Simulation summary

Compound  Symmetry  Theory  Remark  Direct absorption onset at α = 1 μm⁻¹ [eV]  Theoretical absorption onset energy minus bandgap [eV]  Direct absorption onset at α = 10 μm⁻¹ [eV]  Direct-transition absorption coefficient α(589 nm) [per μm]  Ideal solar cell efficiency η (thickness L = 0.5 μm, direct absorption) [%]
PbMgCoF6  P-31c  r²SCAN+U shifted to the HSE06 gap  -  5.70  0.66  6.58  0.00  0.0
Mg₂N₃Nb  No. 36  r²SCAN shifted to the HSE06 gap  -  4.20  0.40  4.61  0.00  0.0
Al₂CdS₂Se₂  No. 5  r²SCAN shifted to the HSE06 gap  -  3.52  0.18  4.37  0.00  1.2
C₈H₉BCuF₆N₄  No. 125  r²SCAN+rVV10 shifted to the HSE06 gap  -  4.34  0.49  4.43  0.00  0.0
F₆Hg₂Sn  No. 2  r²SCAN+rVV10 shifted to the HSE06 gap  -  3.84  0.45  3.96  0.00  0.2
F₂OSi  No. 4  r²SCAN+rVV10 shifted to the HSE06 gap  -  9.70  0.84  10.49  0.00  0.0
C13H13F2NO5  P-1  r²SCAN+rVV10 shifted to the HSE06 gap  -  3.33  0.09  3.34  0.00  1.9
PbNi(SO4)2  C2/m  r²SCAN+U shifted to the HSE06 gap  -  5.72  0.16  6.33  0.00  0.0
F₂Fe₂O₈PbV₂  No. 12  r²SCAN+U shifted to the HSE06 gap  -  3.27  0.14  4.04  0.00  2.4
CsF₈Rb₂U  No. 119  r²SCAN+U shifted to the HSE06 gap  -  5.66  2.26  5.71  0.00  0.0
O₁₀Sn₃Ti₂  No. 35  r²SCAN shifted to the HSE06 gap  -  4.33  0.73  4.76  0.00  0.0
AmGe2VO7  C2  r²SCAN+U shifted to the HSE06 gap  -  2.91  0.08  3.23  0.00  5.1
CdOSSr  No. 186  r²SCAN shifted to the HSE06 gap  -  3.03  0.03  3.96  0.00  4.2
BaF₆MoTl  No. 163  r²SCAN+U shifted to the HSE06 gap  -  3.21  0.40  4.66  0.00  2.1
C₉H₁₁ClN₂O  No. 2  r²SCAN+rVV10 shifted to the HSE06 gap  -  3.95  0.28  4.05  0.00  0.2
Bi₂F₈Sr  No. 12  r²SCAN shifted to the HSE06 gap + spin-orbit coupling  -  5.20  0.06  5.51  0.00  0.0
C₁₃H₁₅ClN₂O₆  No. 4  r²SCAN+rVV10 shifted to the HSE06 gap  -  2.97  0.00  3.10  0.00  4.5
ClH₅Rb₆  No. 12  r²SCAN+rVV10 shifted to the HSE06 gap  -  4.41  0.01  4.53  0.00  0.0
FO₇Ta₃  No. 65  r²SCAN shifted to the HSE06 gap  -  4.21  0.71  4.57  0.00  0.1
K5NaH6  C2/m  r²SCAN shifted to the HSE06 gap  -  4.43  0.13  4.59  0.00  0.0
NaO₈Pa₂U  No. 22  r²SCAN shifted to the HSE06 gap  -  3.16  0.12  5.30  0.00  2.5
BLi₃O₈P₂  No. 2  r²SCAN shifted to the HSE06 gap  -  8.96  0.69  9.77  0.00  0.0
B₆Ba₆O₁₈SrZr  No. 148  r²SCAN shifted to the HSE06 gap  -  5.93  0.05  6.06  0.00  0.0
CeCl₆In₂Rb  No. 146  r²SCAN+U shifted to the HSE06 gap  -  5.24  0.84  6.53  0.00  0.0
CeGe₂HfO₈  No. 119  r²SCAN shifted to the HSE06 gap  -  3.82  0.01  3.96  0.00  0.2
K3Sc(BO3)2  P-3m1  r²SCAN shifted to the HSE06 gap  -  5.79  1.28  6.21  0.00  0.0
CrLi₄Mn₃O₁₆P₄  No. 6  r²SCAN+U shifted to the HSE06 gap  -  3.73  0.00  7.78  0.00  0.3
Cl₆CrK₂Li  No. 164  r²SCAN+U+rVV10 shifted to the HSE06 gap  -  4.36  0.26  4.62  0.00  0.0
Pb4Zr3TiO12  Cm  r²SCAN shifted to the HSE06 gap  -  4.05  0.07  4.55  0.00  0.0
Br₂GdO₂Tb  No. 99  r²SCAN+rVV10 shifted to the HSE06 gap  4f levels left out  5.70  0.14  6.04  0.00  0.0
O₂Ti(B)  -  r²SCAN shifted to the HSE06 gap  -  4.58  0.20  4.80  0.00  0.0
MgNiPt2O6  Cmmm  r²SCAN+U shifted to the HSE06 gap  -  3.00  0.31  3.37  0.00  4.7